crystal & space group & case & lab value & method & WF [eV] \\
\hline
CoPt₂(101) & I4/mmm & outermost layer a half layer of Co, subsurface Pt & - & r2SCAN & 4.9 \\
B20 MnSi(111) & - & outermost layer a half layer of Si, subsurface Mn & - & r2SCAN & 4.3 \\
chalcopyrite CuS₂Tl(001) & - & outermost layer TlCu, subsurface 2 S & - & r2SCAN & 3.6 \\
Al₉BaIr(10-10) & P6₃/mmc & outermost layer Al, subsurface 4 Al & - & r2SCAN & 4.0 \\
hexagonal CrSi₂(10-10) & - & outermost layer Cr, subsurface 2 Si & CrSi2 (C40, P6222): work function 3.9 eV & r2SCAN & 3.8 \\
AgBa₂Pd₄Sb₃(001) & P-4m2 & outermost layer a half layer of Ba, subsurface Sb & - & r2SCAN & 1.9 \\
AlPtTm(101) & Pnma & outermost layer TmPt, subsurface Tm & - & r2SCAN & 3.3 \\
Chevrel-phase Mo₆S₈Sr(11-20) & - & outermost layer S, subsurface S & - & r2SCAN & 5.2 \\
NbRu₂Y₂(101) & Immm & outermost layer Nb, subsurface Y & - & r2SCAN & 3.2 \\
bcc Ta(110) & - & outermost layer Ta, subsurface Ta & work function 4.74 eV (single crystal, (110) face, recommended from several methods) & r2SCAN & 4.8 \\
YbAg2 & I4/mmm & (101) surface, ending in half a plane of Ag over Ag & - & r2SCAN & 4.0 \\
Al₂OSc₆(111) & Fm-3m & outermost layer a half layer of O, subsurface Sc₃Al & - & r2SCAN & 3.7 \\
AuCu₄Y(111) & F-43m & outermost layer 3 Cu, subsurface Y & - & r2SCAN & 4.7 \\
Al₁₆Pd₇Sc₆(111) & Fm-3m & outermost layer 3 Al, subsurface Pd₄Al₂ & - & r2SCAN & 4.5 \\
CoErGa₅(101) & P4/mmm & outermost layer Er, subsurface Ga & - & r2SCAN & 3.0 \\
Al₂CNTi₄(0001) & P-3m1 & outermost layer Al, subsurface Ti and N & - & r2SCAN & 4.0 \\
OZr₃(10-10) & P6₃22 & outermost layer Zr₂O, subsurface Zr₂O & - & r2SCAN & 3.2 \\
AsTa(101) & I4₁md & outermost layer As, subsurface Ta & - & r2SCAN & 5.0 \\
HfN₄Zr₃(100) & Pm-3m & outermost layer Zr₂N₂, subsurface HfZrN₂ & - & r2SCAN & 2.0 \\
Pr₂Tl(001) & Pmmn & outermost layer a half layer of Pr, subsurface Pr & - & r2SCAN & 2.9 \\
AgCa₃Pd₂(001) & P4/mmm & outermost layer Ca, subsurface Pd, Ca and Pd & - & r2SCAN & 2.9 \\
Pd₂Si(111) & P4/nmm & outermost layer Si, subsurface Pd & Pd2Si (P-62m): work function 5.1 eV (approximate mid-value of reported values) & r2SCAN & 5.0 \\
Nb₂O₆V(100) & P4₂/mnm & outermost layer 3 O, subsurface Nb₂V & - & r2SCAN & 5.1 \\
Bi₂Li₃Pr(01-11) & P-3m1 & outermost layer Li, subsurface Bi & - & r2SCAN & 3.5 \\
LaRu2GeP & I4mm & (103) surface, ending in Ru over P & - & r2SCAN & 3.8 \\
Ga₂MgSc(110) & P4/mmm & outermost layer a half layer of Ga, subsurface ScMg & - & r2SCAN & 4.1 \\
SrIrSi2 & Cmcm & (010) surface, ending in Sr over Ir & - & r2SCAN & 2.1 \\
GeSiZr₄(001) & P4/mcc & outermost layer GeSi, subsurface 4 Zr & - & r2SCAN & 4.8 \\
Mo2Ir3B5 & Imm2 & (010) surface, ending in IrB over Ir & - & r2SCAN & 4.8 \\
Ba₂Ir₃O₁₀(100) & C2/m & outermost layer a half layer of O, subsurface O & - & r2SCAN & 4.7 \\
La2NiRhZn4 & Amm2 & (100) surface, ending in Zn over LaRh & - & r2SCAN & 3.8 \\
Ag₂Au₃Ga₂(31-1) & C2/m & outermost layer AuGa, subsurface Ag & - & r2SCAN & 4.6 \\